First-principles data

| Formula | Symmetry | System | Method | Remark | Result |
|---|---|---|---|---|---|
| Mg₃Hg₃S₄Te₂ | P3m1 | - | r2SCAN | doubtful: the gap is so narrow that the bands may be crossed or inverted | theoretical lowest direct band-gap energy E_dir 0.101 eV |
| YGaO₃ | Pcca | - | r2SCAN+D3(BJ)-ATM | - | theoretical lowest direct band-gap energy E_dir 4.266 eV |
| Cu₂CaGeTe₄ | I-42m | - | HSE03 | - | theoretical lowest direct band-gap energy E_dir 1.360 eV |
| MgGa₂Te₄ | R-3m | - | HSE06+D3(BJ) | - | theoretical lowest direct band-gap energy E_dir 0.790 eV; harmonic mean of the directional hole effective masses 0.758 mₑ; shear modulus (VRH average) 19.69 GPa; modulus of elasticity (Hill average) 50.04 GPa; elastic modulus C11 74.85 GPa; elastic modulus C12 30.57 GPa |
| IO2F | Cc | - | HSE06+D3(BJ) | doubtful: it relaxed to a cell whose proportions differ from the given one's by over 8% | theoretical lowest direct band-gap energy E_dir 4.486 eV |
| Zn₂Cd₂Se₃Te | Pm | - | M06-HF | - | theoretical lowest direct band-gap energy E_dir 6.295 eV |
| Cd₂Ge₂P₃Sb | C2 | - | HSE06 | - | theoretical lowest direct band-gap energy E_dir 1.053 eV |
| Zn₂AsBr | P-4m2 | constrained to the Zn₂PBr lattice | LDA | - | theoretical lowest direct band-gap energy E_dir 0.928 eV |
| AgZnVO₄ | I-4 | biaxially strained by +0.8% in the (100) plane | TASK | - | theoretical lowest direct band-gap energy E_dir 2.987 eV |
| KBrCl₂ | R-3m | - | HISS | - | theoretical lowest direct band-gap energy E_dir 4.666 eV; harmonic mean of the directional hole effective masses 1.929 mₑ; elastic modulus C11 13.81 GPa; elastic modulus C12 13.05 GPa; elastic modulus C13 7.25 GPa; elastic modulus C33 27.72 GPa |
| HfPtSi | F-43m | - | RS-DDH | - | theoretical lowest direct band-gap energy E_dir 2.510 eV |
| KGeO₂H | Cmcm | - | B3PW91 | - | theoretical lowest direct band-gap energy E_dir 5.303 eV |
| Rb₂CdF₂Cl₂ | I4/mmm | at 6 GPa | HSE06 | - | theoretical lowest direct band-gap energy E_dir 5.924 eV |
| barium nitride hydride | P-3m1 | - | mTASK | - | theoretical lowest direct band-gap energy E_dir 2.869 eV |
| Cd₄S₃Te | Cm | -1% axial strain in the [100] direction | HSE06 | - | theoretical lowest direct band-gap energy E_dir 1.326 eV; elastic strain energy 0.412 meV atom⁻¹; uniaxial stress (+ tensile, − compressive) -0.475 GPa |
| Pb₄SeS₂Te | Pmmm | - | HSE06 | - | theoretical lowest direct band-gap energy E_dir 0.553 eV |